DFT results

crystal	case	functional	remark	result
antimony(III) telluride (Sb₂Te₃)	primary Sb recoil, tetradymite structure, recoiling atom with 6 Te bonds, 140-atom supercell, 0 K, at the r2SCAN+rVV10 lattice, about 3° off the reversed bond vector of one neighbour, 3° from the nearest bond, 127° from the c axis, trajectory line 0.2 Å from the Te atom 3.2 Å ahead	r2SCAN molecular dynamics	-	max. PKA displacement (E_PKA = 6.91 eV) 1.21 Å; max. PKA displacement (E_PKA = 9.95 eV) 1.32 Å; max. PKA displacement (E_PKA = 11.9 eV) 1.38 Å; max. PKA displacement (E_PKA = 14.3 eV) 1.44 Å; max. PKA displacement (E_PKA = 17.2 eV) 1.50 Å; max. PKA displacement (E_PKA = 20.6 eV) 1.56 Å
amorphous InGaZnO4 (cooled at 3 K/ps)	O atom (bonded to 2 In and 2 Zn; 2.64 Å from the defect) at an O vacancy holding one H (charge +1; as H on metal; the missing O was bonded to 2 In and 2 Zn; nearest metals Zn at 1.9 Å, In at 2.0 Å, Zn at 2.3 Å, In at 2.4 Å and Ga at 3.4 Å)	r2SCAN meta-GGA	not checked against measurements; a learned potential made the glass; without the cell's charged background, about 0.2 eV higher per unit of positive charge; with the core hole its sign may differ	initial-state contribution to the O 1s binding energy shift from the average over O atoms in the defect-free film 0.46 eV; initial-state chemical shift of the O 1s XPS binding energy from the same atom's defect-free value 0.38 eV
SnO₂ glass	one Kr atom, at one cell's bottleneck, in a ring of 6 Sn and 6 O atoms, centred 1.59 Å from the nearest atom of the undisturbed glass, closest contact Kr to O 2.48 Å	PBE0-D3(BJ) on r2SCAN+rVV10 geometries	not checked against measurements; a learned potential made the glass; bonds of the glass change; a lower path may be missing	overall permeation barrier along the optimal minimum-energy path (MEP) through the glass, referenced to the isolated gas species 6.26 eV; energy barrier for diffusion along the easiest path through the glass (highest point minus lowest-energy site) 4.17 eV
zinc blende cadmium telluride	Al(Cd) center, at the chemical-potential limit giving the lowest formation energy, Δμ(Al) = 0 eV, Δμ(Cd) = -0.08 eV (elemental references)	r2SCAN+rVV10 with HSE06 band edges	not checked against measurements	formation energy in the +1 charge state with the Fermi level at the valence band maximum -0.94 eV; ΔHf (EF = E_VBM + Eg/2) -0.15 eV